Computed values

Pd6SbTe2 (space group No. 107) | r²SCAN+rVV10 | average DOS within approximately ±0.2 eV of the Fermi level: 0.496 states/eV per atom
Ti5MoFe6 (space group Immm), +3.6% uniaxial strain along [100] | DFT-r2SCAN (remark: doubtful) | magnetic moment: 0.19 μ_B/atom
Cs2Sc2As2O (space group I4/mmm) | DFT-HSE06 (remark: doubtful: it includes the strain energy of another functional's geometry) | heat of formation: -1.62 eV per atom
C8H10P2 (space group P21/c), at 2 GPa | rVV10 | theoretical bandgap: 2.99 eV
PtSCl2 (space group No. 2), +1.2% biaxial strain in the (100) plane | GLLB-SC | theoretical minimum direct band gap: 3.116 eV
GaAlBe2Si2N6 (space group No. 1) | DFT-r2SCAN | CBM effective mass: 0.38 m₀
PbRuLa (space group No. 129) | DFT-r2SCAN | V/N: 26.2 Å^3/atom
CuRh2Hf (space group No. 123) | mBEEF | heat of formation: -0.74 eV per atom